Crystal, Symmetry, System, Functional, Remark, Result
Si (elemental silicon), "Fd-3m, #227", "interstitial lanthanum atom at a 90° Shockley partial dislocation, Burgers vector 1/6⟨112⟩, line along ⟨110⟩, glide plane (111), core structure: glide set, with the single-period reconstruction, one defect per 15.4 Å of line", HSE06 on r²SCAN geometries, not checked against measurements, "transition level above the bulk valence band (0/-1, in the bulk) 1.00 eV"
SiC (carborundum), "P63mc, #186", "interstitial Li at the core of the basal 90° Shockley partial dislocation with Si core atoms, 4H polytype, Burgers vector 1/3⟨1-100⟩, line along ⟨11-20⟩, glide plane (0001), core structure: glide set, with the single-period reconstruction, one defect per 12.3 Å of line", r2SCAN, not checked against measurements, "transition level above the bulk valence band (+1/0, at the core) 1.99 eV"
AlN (aluminium nitride), "P63mc, #186", "interstitial Ni at the core of the pure screw threading dislocation with b = [0001], Burgers vector [0001], line along [0001], lowest core structure found, one defect per 10.0 Å of line", r2SCAN, not checked against measurements, "transition level above the bulk valence band (+1/0, at the core) 1.75 eV; transition level above the bulk valence band (0/-2, at the core) 3.16 eV; transition level above the bulk valence band (+2/+1, in the bulk) 1.43 eV; transition level above the bulk valence band (+1/0, in the bulk) 2.13 eV; transition level above the bulk valence band (0/-2, in the bulk) 4.86 eV"
GaAs (gallium monoarsenide), "F-43m, #216", "interstitial H at the As-core 90° Lomer dislocation, Burgers vector 1/2⟨110⟩, line along ⟨110⟩, glide plane (001), core structure: 5/7 ring, one defect per 16.0 Å of line", HSE06 on r²SCAN geometries, "not checked against measurements; includes the potential of a charged line, which depends on the cell; the crystal between the cell's cores is strongly sheared", "transition level above the bulk valence band (+1/-1, at the core) 0.41 eV"
CdTe (cadmium(II) telluride), "F-43m, #216", "missing tellurium atom at the cadmium-terminated core of the 30° Shockley partial, Burgers vector 1/6⟨112⟩, line along ⟨110⟩, glide plane (111), core structure: glide set, unreconstructed, one defect per 18.5 Å of line", r2SCAN, not checked against measurements, "transition level above the bulk valence band (0/-2, at the core) 1.00 eV; transition level above the bulk valence band (+2/0, in the bulk) 0.78 eV"